First-principles data

Formula, Symmetry, Case, Method, Remark, Result
RbInAl2Te4, No. 97, -, r2SCAN+rVV10, without LO-TO splitting, highest-frequency Γ mode without LO–TO splitting 340 cm-1
BaLaPt4Ge4, Pm, -, DFT-r2SCAN, -, ΔH_f -0.92 eV per atom
CaRhAsF, No. 129, -, DFT-r2SCAN, -, ρ 5.95 g/cm³; signed distance to the hull of all other phases (positive above) 2 meV atom⁻¹; E_coh per atom 4.96 eV per atom; D(E_F) 0.45 per eV per atom
Ba2Bi, No. 166, -, DFT-r2SCAN, -, ΔH_f -0.88 eV per atom
Sn3Sb2Te3, No. 221, -, DFT-r2SCAN, -, volume per atom 31.0 Å^3/atom
Zr(SCN)2S, No. 2, -, DFT-r2SCAN, -, ε_∞ 5.00
NaAuSb2I8, No. 12, -, DFT-r2SCAN, -, volume per atom 41.5 Å^3/atom
ThIr3, No. 166, -, r2SCAN+rVV10, -, ρ 18.55 g/cm³; signed distance to the hull of all other phases (positive above) -16 meV atom⁻¹; E_coh per atom 7.99 eV per atom; D(E_F) 0.59 per eV per atom
Pt2CuGa, No. 123, -, DFT-r2SCAN, -, ΔH_f -0.52 eV per atom
SiTeSe, I212121, -, r2SCAN+rVV10, -, volume per atom 29.5 Å^3/atom
CsRhSb, No. 129, -, DFT-r2SCAN, -, ρ(300 K) 41.5 uOhm cm
Zr3NbN4, Pm-3m, -, DFT-r2SCAN, -, ρ 7.49 g/cm³; E_coh per atom 7.05 eV per atom; D(E_F) 0.39 per eV per atom
Li2Ge3ON4, No. 29, -, r2SCAN+rVV10, -, calculated Kane energy parameter of the lowest vertical band-to-band transition 2.56 eV
La2ThO4Te, No. 129, -, DFT-r2SCAN, -, volume per atom 19.4 Å^3/atom
Zr3Rh2IrBi3, P3m1, -, r2SCAN with spin-orbit coupling, -, overall single-axis fraction of the CBM spin texture (r2SCAN) 50 %; valley splitting at the valence band maximum (r2SCAN) 0.000 meV
TlMg2TaO6, No. 146, -, DFT-r2SCAN, -, electron DOS mass 0.52 mₑ; smallest principal value of the conduction-band effective mass tensor 0.42 mₑ; effective electron mass m_n* in the direction of largest mass 0.88 mₑ; interband spacing to the next-higher band at the electron band edge 3.24 eV; hole density-of-states effective mass 3.83 mₑ; hole effective mass in the lightest direction 1.57 mₑ
Rb2InBrCl2, No. 71, -, DFT-r2SCAN, -, magnetization M 0.00 Bohr magnetons per atom
Be2PdS3, No. 131, "temperature: 300, bands: hse06, carriers: holes, doping: 19", r2SCAN's bands fitted to HSE06's (with spin-orbit coupling), -, E_g used (HSE06+SOC) 2.52 eV
Y3Sc2In3, P63/mcm, -, DFT-r2SCAN, -, spin polarization of the current (negative for minority spin) -25 %; ħω_p (minimum over directions) 1.06 eV; ħω_p (largest principal component) 2.08 eV; ρλ product 45.5 10⁻¹⁶ Ω m²; resistivity–mean free path product along the most favorable axis 24.8 10⁻¹⁶ Ω m²; resistivity scaling figure of merit ρ_0 × λ (worst axis) 78.0 10⁻¹⁶ Ω m²
TiAl3-type Pd3Tl, No. 139, -, DFT-PBEsol, -, logarithmic average phonon frequency ω_log 12.3 meV; electron–phonon coupling constant times mean square phonon energy 25 meV²
Y2CI2, P-3m1, -, r2SCAN+rVV10, -, effective hole mass m_h* along the direction of largest mass 3.60 mₑ; splitting between the top two valence bands at the VBM 0.00 eV; minimum interband spacing to the next-higher band over near-edge electron states 3.13 eV; minimum energy spacing between the highest and second-highest valence bands near the band edge 0.00 eV; hole effective mass averaged in the layer plane 0.59 mₑ
Ba2BiScO5, No. 107, -, r2SCAN+rVV10, -, calculated minimum direct energy gap 3.41 eV
MnCl2, No. 136, -, r2SCAN+rVV10, -, maximum local magnetic moment 4.40 Bohr magnetons; saturation magnetization 0.00 T; energy of the lowest non-ferromagnetic order relative to the ferromagnetic state -59 meV per magnetic atom
ScAl2B4, Immm, -, linear response in r2SCAN, -, EPC constant λ calculated with r2SCAN 0.18